Within r2SCAN+rVV10, Sr₂IrN (P4/mmm) is found to have a shortest Ir–N distance of 1.88 Å and a shortest Sr–N distance of 2.68 Å. AgBiIn4S8 (R3m) was studied in r²SCAN, where its B_0 equals 67 GPa. Rb3PaPu2S6 (C2/m) was studied in r2SCAN+rVV10, where its ⟨q_Bader⟩(Rb) equals 0.79 e, its ⟨q_Bader⟩(Pa) equals 2.18 e, its ⟨q_Bader⟩(Pu) equals 1.70 e and its ⟨q_Bader⟩(S) equals -1.33 e. Within r²SCAN, FeNi₅Ir₆ (Immm) is found to have a DOS at E_F with SOC of 0.89 per eV per atom and a spin-orbit-corrected cohesive energy E_coh of 5.49 eV atom⁻¹. NaIn₂I₃ (Immm) was studied in HSE, where its calculated direct gap E_g^dir equals 2.39 eV, its calculated band gap in the presence of spin-orbit coupling equals 1.93 eV and its calculated direct gap E_g,dir with spin-orbit coupling included equals 2.30 eV. Within r2SCAN+rVV10, C12H16MgO8 (P21/c) is found to have a heat of formation of -0.60 eV atom⁻¹. Within r2SCAN+rVV10, Y8Ga3Te4S (R-3m) is found to have a real permittivity ε′ at 633 nm of 3.2 and an ε″(633 nm) of 8.6. Ca₂Pd₄InSn (P-3m1) was studied in r²SCAN, where its elastic constant C11 equals 144 GPa, its elastic constant C12 equals 71.7 GPa, its elastic constant C13 equals 38.9 GPa, its elastic constant C33 equals 78.2 GPa, its elastic constant C44 equals 28.4 GPa and its elastic constant C14 equals 1.6 GPa. Mg₂Co₃O₈ (P6₃mc) was studied in r2SCAN+U, where its m_h (∥ ab) equals 6.5 m₀ and its hole effective mass along c equals 25 m₀. Within r²SCAN, LiRhTiO₄ (Imma) is found to have a shortest Ti–O distance of 1.96 Å, a shortest Li–O distance of 1.97 Å and a shortest Rh–O distance of 2.05 Å. Within r²SCAN, NiRh₂Pt (I-4m2) is found to have an absorption cross section per unit volume of a small sphere in water from 400 to 700 nm of 8.6 μm²/μm³ and an absorption cross section per unit volume of a small sphere in water from 700 to 1350 nm of 1.9 μm²/μm³. Cs₂TlYCl₆ (P2₁/c) was studied in r2SCAN+rVV10, where its valence-band hole effective mass at an angle of 19° to the reciprocal axis c* equals 1.1 m₀, its effective hole mass along a direction 19° from the a axis equals 1.2 m₀ and its hole eff. mass (b direction) equals 1.6 m₀. Within r2SCAN+rVV10, C₁₀H₁₃NO₃ (P-1) is found to have a volume of 8.3 Å3/atom. Sc₄GaN₂S (P-6m2) was studied in r²SCAN, where its imaginary dielectric function ε_2 (interband only) at 3 eV equals 6.7 and its imaginary dielectric function ε_2 (interband only) at 5 eV equals 7.9. Within r²SCAN, Na₃HfV₂S₆ (C2/m) is found to have a spin-orbit-corrected cohesive energy E_coh of 4.54 eV atom⁻¹. LaMgIr (Pnma) was studied in r²SCAN, where its shortest Mg–Ir distance equals 2.78 Å and its shortest La–Ir distance equals 3.01 Å. Li₅Sn₂ (R-3m) was studied in r²SCAN, where its imaginary dielectric function ε_2 (interband only) at 0.5 eV equals 10, its imaginary dielectric function ε_2 (interband only) at 0.75 eV equals 7.8, its imaginary dielectric function ε_2 (interband only) at 1 eV equals 9.1, its imaginary dielectric function ε_2 (interband only) at 1.25 eV equals 9.2, its imaginary dielectric function ε_2 (interband only) at 1.5 eV equals 10 and its imaginary dielectric function ε_2 (interband only) at 2 eV equals 12. HfNi₄Ag (F-43m) was studied in r²SCAN, where its real permittivity ε′ at 633 nm equals -13 and its ε″(633 nm) equals 23. Within r²SCAN, Sr₂InSbO₆ (C2/m) is found to have an electron effective mass along b of 0.32 m₀, a m_e* at 13° from the (100) plane normal of 0.36 m₀ and an effective electron mass at 13° to the c direction of 0.38 m₀. SrRhPdSn2 (I-4m2) was studied in r²SCAN, where its reflectance at 450 nm equals 37 %, its reflectance at 550 nm equals 39 %, its reflectance at 633 nm equals 46 % and its reflectance at 650 nm equals 48 %. Ag₂Zn₃ (I4/mmm) was studied in r²SCAN, where its Drude plasma energy ħΩ_p equals 8.69 eV, its Fermi-surface rms average of v_F equals 14.5 ×10⁵ m/s, its λ × ρ_0 equals 9.70 ×10⁻¹⁶ Ω m², its minimum plasma frequency equals 8.69 eV, its Drude plasma energy (maximum over directions) equals 8.70 eV and its resistivity scaling figure of merit ρλ for the best axis equals 9.43 ×10⁻¹⁶ Ω m². Within r2SCAN+rVV10, K₃Li₃As₂ (R-3m) is found to have a m_h (∥ ab) of 5.5 m₀ and a hole effective mass along c of 1.7 m₀. Within r2SCAN+rVV10, Tl₂HfO₃ (P2₁/m) is found to have a mean Bader atomic volume of thallium of 26.2 Å3, a mean Bader atomic volume of hafnium of 10.4 Å3 and a mean Bader atomic volume of oxygen of 14.3 Å3. CaLa₃Pt₃ (R-3) was studied in r²SCAN, where its DOS at E_F with SOC equals 0.68 per eV per atom and its spin-orbit-corrected cohesive energy E_coh equals 5.19 eV atom⁻¹.